First-principles data

crystal	space group	case	method	remark	E$_{f}$ [eV]
Mo₂Te₈TiW	P3m1	neutral Ti antisite on the Mo site (site 1 of 2), 36-atom cell, from the pure elements	vdW-DF-C09	doubtful: it includes the strain energy of another functional's geometry	-0.8
Sc2InGaO6	P-3m1	neutral O vacancy (next to 3 Ga and 1 Sc), 30-atom cell, from the pure elements	DFT (PBE)	-	3.4
Na3BiO4	P2/c	neutral Na vacancy (site 3 of 3), 32-atom cell, from the pure elements	DFT-LDA	doubtful: it includes the strain energy of another functional's geometry	4.6
alpha-hafnium nitride bromide	-	neutral nitrogen-on-bromine antisite defect, 24-atom cell, from the pure elements	DFT-LDA	doubtful: it includes the strain energy of another functional's geometry	5.6
monoclinic ordered Ge$_{0.25}$Si$_{0.75}$O$_{2}$	C2	neutral germanium-on-silicon antisite defect (site 2 of 2), 24-atom cell, from the pure elements	PET-OMat-S (machine-learned potential)	-	3.6
rhombohedral Mg$_{7}$SeTe$_{6}$	R$\bar{3}$m	neutral vacant tellurium site (site 2 of 3), 42-atom cell, from the pure elements	DFT (PBE)	-	2.9
orthorhombic CdZnSiO$_{4}$	I2$_{1}$2$_{1}$2$_{1}$	neutral zinc-on-silicon antisite defect, 28-atom cell, from the pure elements	MACE-MPA-0 (machine-learned potential)	-	7.8
monoclinic AlB$_{2}$N$_{2}$P	Cm	neutral vacant nitrogen site (next to 2 B), 36-atom cell, from the pure elements	r2SCAN+D3(BJ)	-	3.4
trigonal ordered AlAs$_{0.5}$Sb$_{0.5}$	P3m1	neutral vacant antimony site, 36-atom cell, from the pure elements	revPBE	doubtful: it includes the strain energy of another functional's geometry	2.5
Ge3Si3N8	R3	neutral N vacancy (next to 2 Ge and 1 Si), 28-atom cell, from the pure elements	PET-OMat-S (machine-learned potential)	-	2.8
rhombohedral SnBiSbSe$_{4}$	R3m	neutral selenium-on-bismuth antisite defect, 28-atom cell, from the pure elements	DFT (PBE)	doubtful: it includes the strain energy of another functional's geometry	1.5
trigonal Ga$_{2}$AlP$_{3}$	P3m1	neutral fluorine at an interstitial site, 24-atom cell, from the pure elements	DFT-LDA	doubtful: it includes the strain energy of another functional's geometry	-2.3
trigonal HfZr$_{2}$CN$_{2}$	P3m1	neutral hydrogen at an interstitial site, 24-atom cell, from the pure elements	DFT (r2SCAN)	-	1.5
trigonal ordered ZnS$_{0.5}$Se$_{0.5}$	P3m1	neutral oxygen at an interstitial site, 36-atom cell, from the pure elements	MACE-MPA-0 (machine-learned potential)	doubtful	-0.3
orthorhombic W$_{2}$ReO$_{9}$	Cmmm	neutral vacant oxygen site (site 3 of 4), 24-atom cell, from the pure elements	DFT (PBEsol)	-	4.4
trigonal ordered Sn$_{0.125}$Ge$_{0.875}$	P3m1	neutral vacant germanium site (site 6 of 7), 32-atom cell, Sn-rich	DFT (PBEsol)	doubtful	2.3